DFT results

Compound & Symmetry & System & Theory & Remark & Result \\
\hline
H-terminated 4H-SiC(0001) (one H per surface Si) & - & surface Si atom (bonded to 3 C, and to O of the adsorbate; level with the adsorbate-free surface's top heavy atom) beside reacted H2O2 (split into OH (with H from the slab, on Si) and H2O (with no bond to the surface)), coverage 1.02 × 10¹⁴ cm⁻² & r2SCAN ΔSCF on r2SCAN+rVV10 geometries & other products may be lower & Si 2p3/2 binding energy (referenced to the vacuum level of the adsorbate-free surface, calibrated to one measured line) 105.91 eV; binding energy offset of the silicon 2p3/2 photoemission peak from the substrate's own peak 0.28 eV; Si 2p3/2 BE shift from the substrate line (initial-state part only) -0.12 eV; relaxation contribution to the Si 2p3/2 chemical shift with respect to the substrate peak 0.40 eV \\
SiH3OCH3 adsorbed on Si-terminated NbSi2(10-12) & - & - & detailed balance with unit sticking on optB88-vdW//rev-vdW-DF2 & the same calculation in rev-vdW-DF2 missed its lab check on binding energies; some starts fell apart, so it may be short-lived & log₁₀ of the desorption rate coefficient in s⁻¹ at 200 °C 7.9; log₁₀ of the desorption rate coefficient in s⁻¹ at 300 °C 9.7; log₁₀ of the desorption rate coefficient in s⁻¹ at 400 °C 10.9 \\
gaseous B(NMe3) & - & name: (trimethylamine)boron & PBE0-D3(BJ)//ωB97X-D3(BJ) & not checked against measurements & VIE 5.54 eV; adiabatic ionization potential 5.34 eV \\
the reaction MoCp(CO)2(NO)* → Mo(cyclo[CCHCHCHCH])(CO)2(NO)* + H* on Mo(110) precovered with 11.4 H per nm² & - & 1.75 nm² cell & optB88-vdW//rev-vdW-DF2 & the same calculation in rev-vdW-DF2 missed its lab check on clean surfaces' barriers; an adsorbed state may be short-lived; the barrier may be too high, as the path starts above the reactants' lowest state & energy barrier for the surface reaction from the adsorbed initial state 1.83 eV \\
Ru$_{2}$Al$_{3}$ & I4/mmm & random vacancies on the Ru sublattice, c = 12.0/100 per lattice site, or 30% relative to Ru sites only & PBEsol & - & electronic density of states at the Fermi energy, N(E$_{F}$) 0.35 states/(eV atom) \\
AlN(0001), with NH2 on three in four of the top Al atoms and NH3 on the rest & - & reaction Ru(chd)(CO)3 → Ru(chd)(CO)2* + CO (Ru(chd)(CO)3 = tricarbonyl(1,3-cyclohexadiene)ruthenium), 1.00 nm² cell, gas at 10 Pa & transition-state theory on optB88-vdW//r2SCAN+rVV10 & r2SCAN+rVV10 missed its lab check on sticking probabilities; the polar slab has an unscreened field & log10 of the net turnover frequency in s⁻¹ at 150 °C, neglecting competing reactions -16.2; log10 of the net turnover frequency in s⁻¹ at 250 °C, neglecting competing reactions -13.1; log10 of the net turnover frequency in s⁻¹ at 350 °C, neglecting competing reactions -11.0; log10 of the net turnover frequency in s⁻¹ at 450 °C, neglecting competing reactions -9.5 \\
alpha-quartz SiO$_{2}$ & - & complex formed by a Mg dopant on a Si site and a N dopant on an O site, charge 0, spin 1/2, about C1 symmetry, nucleus: O with 2 Si at 1.60 to 1.62 Å, 2.76 Å from the atom with the most spin & HSE06 & - & ¹⁷O principal hyperfine coupling constant (smallest in magnitude) -6.86 MHz; oxygen-17 hyperfine interaction tensor eigenvalue with the middle absolute value -7.02 MHz; ¹⁷O principal hyperfine coupling constant (largest in magnitude) -14.0 MHz; core spin-polarisation contribution to A$_{iso}$(¹⁷O) 1.54 MHz \\
a-InGaZnO (In:Ga:Zn = 3:2:1) & - & O atom (bonded to 1 In and 2 Ga; 3.59 Å from the defect) at an O vacancy (charge 0; the missing O was bonded to 2 In and 1 Ga; nearest metals In at 1.8 Å, In at 2.3 Å, Ga at 2.6 Å, Ga at 3.0 Å and Ga at 3.3 Å) & r2SCAN & such values missed their lab check; a learned potential made the glass; it may ionize in a larger cell & C_Q(¹⁷O) 6.04 MHz; quadrupolar asymmetry parameter η$_{Q}$ 0.19 \\
MoO$_{2}$Cl$_{2}$ adsorbed on the Cl-precovered (8.1 nm⁻²), Si-terminated (112) surface of tetragonal MoSi$_{2}$ & - & supercell area of 1.24 nm² & rev-vdW-DF2 & this method missed its lab check on clean surfaces; the surface itself rearranges; the layer rearranges into a higher form than its reference, and a lower one may exist; it may split as it lands; the layer has a lower arrangement that the search missed; may include a further rebuilding of the surface & E$_{ad}$ (negative = bound) -1.05 eV \\
InGaZnO$_{4}$ with an amorphous structure & - & H atom (neighbours Ga at 1.65 Å (which has 4 O), In at 2.09 Å (5 O); nearest O at 2.52 and 2.52 Å) at an O vacancy holding one H (charge -1; as H on metal; the missing O was bonded to 3 In and 1 Ga; nearest metals Ga at 2.0 Å, Ga at 2.2 Å, In at 2.3 Å, In at 2.3 Å and In at 2.9 Å) & LAK on r2SCAN geometries & such values missed their lab check, which had only other elements; a learned potential made the glass; metals trap two of the electrons, and in HSE06 such forms are almost never as stable as charge +1; includes a lasting rearrangement of the glass & ²H quadrupole coupling constant C_Q 0.075 MHz; quadrupolar asymmetry parameter η$_{Q}$ 0.09 \\
trigonal LiNbO$_{3}$ & - & Zn dopant on a Nb site & DD-RSH-CAM & the carriers may be the host's own; a charge may not be stable & (+2/+3) CTL above the VBM 1.39 eV; (+2/+3) CTL below the CBM 4.90 eV \\
silicon (100) surface in the 2×1 reconstruction with one hydrogen atom at each end of every dimer & - & etch step (*Si)2(*SiH)Si(NH2) + HF(g) → (*Si)2SiF(NH2) + *SiH2 (HF breaking the Si-Si dimer bond), cell area 1.18 nm² & r2SCAN+rVV10 & - & Si-F distance at the transition state (a bond that the reaction forms) 2.11 Å; Si-H distance at the transition state (a bond that the reaction forms) 1.83 Å; fluorine–hydrogen separation in the transition state for the bond that breaks 1.14 Å; TS bond distance of the Si–Si bond cleaved in the reaction 3.06 Å; lower limit of the transition-state imaginary vibrational frequency 779 cm^-1 \\